Formula, Case, Functional, Remark, Zinc-67 quadrupolar coupling C_Q [MHz], Asymmetry parameter of the nuclear quadrupole interaction
a-InGaZnO4 model prepared by cooling at 3 K/ps, "Zn atom (bonded to 4 O; 1.79 Å from the defect) at an O vacancy (charge +2; the missing O was bonded to 1 In, 1 Ga and 2 Zn; nearest metals Zn at 1.8 Å, Zn at 1.8 Å, Ga at 2.7 Å, In at 3.0 Å and Zn at 3.0 Å)", r²SCAN, such values missed their lab check; a learned potential made the glass; includes a lasting rearrangement of the glass, -20.4, 0.46